When Fe4Pd [I4/mmm] is calculated with DFT (PBE), the density is 8.644 g/cc, the mean nearest-neighbor separation is 2.509 Å, the lattice constant a is 2.887 Å, the lattice parameter c is 15.20 Å and the average distance from the Pd site to its 12 nearest neighbors is 2.729 Å.
When ordered Hf0.5Zr0.5O2 [No. 119] is calculated with DFT-LDA (remark: doubtful), the density is 6.727 g/cc.
We ran DFT (PBEsol) on GaAlNP [P3m1] and found that its density is 3.914 g/cc, its mean nearest-neighbor separation is 2.058 Å, its lattice constant a is 3.459 Å, its lattice parameter c is 5.801 Å and its average distance from the P site to its 4 nearest neighbors is 2.272 Å.
When CdSn2Te3 [No. 164] is calculated with r2SCAN meta-GGA, the density is 6.555 g/cc, the mean nearest-neighbor separation is 3.120 Å, the lattice constant a is 4.461 Å, the lattice parameter c is 10.77 Å and the average distance from the Sn site to its 6 nearest neighbors is 3.173 Å.
When TaNbO5 [No. 12] (ordering with C2/m symmetry, 100% of pairs unlike) is calculated with r2SCAN meta-GGA, the density is 4.842 g/cc, the mean nearest-neighbor separation is 1.864 Å, the lattice constant a is 8.644 Å, the unit-cell parameter b is 6.807 Å, the lattice parameter c is 8.374 Å and the conventional-cell β is 99.90 deg.
When TaAs (tantalum arsenide) [No. 194] is calculated with DFT (PBEsol), the density is 12.51 g/cc, the mean nearest-neighbor separation is 2.609 Å, the lattice constant a is 3.340 Å, the lattice parameter c is 7.030 Å and the shortest interatomic distance involving Ta is 2.609 Å.
We ran DFT (PBEsol) on ZrSiO4 (zirconium silicate) [No. 216] (under 1.5 GPa pressure) and found that its density is 2.211 g/cc and its mean nearest-neighbor separation is 1.670 Å. Measurements on ZrSiO4 (zircon, I41/amd) at ambient pressure find a density of 4.69 g/cm³ (298 K).
We ran PBE+D3(BJ) on AuAlTeSe [Pmm2] and found that its density is 7.537 g/cc, its mean nearest-neighbor separation is 2.651 Å, its lattice constant a is 4.049 Å, its unit-cell parameter b is 4.111 Å, its lattice parameter c is 5.698 Å and its average distance from the Te site to its 4 nearest neighbors is 2.763 Å.
We ran DFT (PBEsol) on rock-salt titanium nitride (ε_[110] = +1.5%, uniaxial) and found that its density is 5.479 g/cc, its mean nearest-neighbor separation is 2.099 Å, its minimum first-shell distance around N is 2.099 Å, its longest N bond length in the first coordination shell is 2.114 Å and its average strain perpendicular to the loading direction is -0.347 %. When unstrained TiN (face-centred cubic, Fm-3m) is measured, the density is 5.4 g/cm³ (298 K).
We ran DFT (PBEsol) on ZnGeSi2P4 [No. 82] and found that its density is 3.456 g/cc, its mean nearest-neighbor separation is 2.289 Å, its lattice constant a is 5.691 Å, its lattice parameter c is 9.438 Å and its average distance from the Zn site to its 4 nearest neighbors is 2.388 Å.
We ran DFT (PBE) on Y2ScAsN4 [No. 25] (under 8 GPa pressure) and found that its density is 5.670 g/cc, its mean nearest-neighbor separation is 2.197 Å, its minimum first-shell distance around N is 1.869 Å, its longest N bond length in the first coordination shell is 2.367 Å and its (V − V0)/V0 is -17.02 %.
We ran PBE+D3(BJ) on W2Ti2S7Se [No. 6] and found that its density is 5.843 g/cc, its mean nearest-neighbor separation is 2.414 Å, its lattice constant a is 5.655 Å, its unit-cell parameter b is 3.216 Å, its lattice parameter c is 11.98 Å and its conventional-cell β is 90.03 deg.